DFT results

compound & case & theory & remark & result \\
\hline
adsorbate-free Si(100) with buckled Si-Si dimers in a p(2×2) arrangement & C atom (bonded to O and Cr; one of 5 alike) of intact adsorbed Cr(CO)6, surface coverage 0.85 nm⁻² & HSE06 ΔSCF on r²SCAN+rVV10 geometries & not checked against measurements; less sure, as electrons probably drifted into a level that the hole pulls down & BE(C 1s) − BE(C 1s of C bonded to O and Cr in gaseous Cr(CO)$_{6}$) -1.56 eV \\
amorphous In-Ga-Zn oxide (In:Ga:Zn = 5:1:3) & O atom (bonded to 1 In and 3 Zn at 1.96 to 2.24 Å), defect-free, quenched sample 3 & r²SCAN & such values missed their lab check; a learned potential made the glass & ¹⁷O quadrupolar coupling constant C_Q 3.29 MHz; EFG tensor asymmetry 0.15 \\